In experiments on SiO2 (amorphous), the electron mass is 0.5 m_e (film, tunnelling effective mass, thermally grown thin oxide, Fowler-Nordheim tunnelling). When alpha-quartz SiO2 is calculated with GLLB-SC, the conduction-band effective mass is 0.53 m_e. When Sc3Ga2Al3N8 (space group Cm, no. 8) is calculated with DFT-LDA, the conduction-band effective mass is 0.69 m_e. When HfTiO4 (space group R-3m, no. 166) (external pressure of 20 GPa) is calculated with GGA-PBEsol, the conduction-band effective mass is 0.85 m_e. When a two-dimensional (2D) nanosheet of LaTe2I2 (keeping the HfTe2I2 lattice) is calculated with GGA-PBEsol, the conduction-band effective mass is 1.40 m_e. We ran GGA-PBE on GeSiO4 (space group I-4m2, no. 119) and found that its conduction-band effective mass is 0.36 m_e. We ran GGA-PBE on BAlAsSb (space group R3m) and found that its conduction-band effective mass is 0.34 m_e. We ran GGA-PBEsol on SrZnOTe (space group Cmcm, no. 63) and found that its conduction-band effective mass is 0.29 m_e. When Ga3AlP3As (space group R3m) (-3% biaxial strain in the (11-20) plane) is calculated with PW91, the conduction-band effective mass is 0.36 m_e. When AlZnInO4 (space group R3m, no. 160) (keeping the ScZnInO4 lattice) is calculated with r2SCAN meta-GGA, the conduction-band effective mass is 0.25 m_e. We ran GGA-PBE on Na3In2Cl5 (space group C2/m, no. 12) (remark: doubtful) and found that its conduction-band effective mass is 0.72 m_e. When Zn4S3Te (space group Cm, no. 8) is calculated with r2SCAN meta-GGA, the conduction-band effective mass is 0.19 m_e. We ran GGA-PBE on CdHgZn2S4 (space group P3m1, no. 156) (external pressure of 2 GPa) and found that its conduction-band effective mass is 0.11 m_e. We ran PBE+D3(BJ) on Sb4Se3S3 (space group Pmn21, no. 31) ((010)-plane biaxial strain: -2.4%) (remark: doubtful: the k-points may have missed a band edge, or a crossing of bands) and found that its conduction-band effective mass is 0.38 m_e. When Al2TaSbO8 (space group P2, no. 3) is calculated with GGA-PBEsol, the conduction-band effective mass is 0.66 m_e. When MgZnO2 (space group P3m1) (+3% biaxial strain in the (0001) plane, other dimensions held) is calculated with DFT-LDA, the conduction-band effective mass is 0.25 m_e. We ran SCAN on Ca2ZrHfO6 (space group P4mm, no. 99) and found that its conduction-band effective mass is 0.56 m_e.